Calculated properties

PBEsol predicts that AuHf2 (space group I4/mmm) (+1.5% biaxial strain parallel to (001), zero out-of-plane strain) has a density of states within about 0.2 eV of the Fermi energy of 0.381 states/eV per atom, an average electron speed at the Fermi level of 4.640 10⁵ m/s, an energy relative to the unstrained structure of 8.408 meV/atom and a direction-averaged in-plane stress σ_ip (positive for tension) of 4.403 GPa.
PBE predicts that LaSmSb2Te2 (space group P4mm) has a density of states within about 0.2 eV of the Fermi energy of 1.295 states/eV per atom, an electron spin polarization in an energy window around E_F of 81.90 % and a max. atomic spin moment m_s of 5.468 μ_B.